Calculations on α-Ti with PW91 yield a density of states within about 0.2 eV of the Fermi level of 1.097 states/eV per atom and a mean Fermi velocity of 2.706 10⁵ m/s.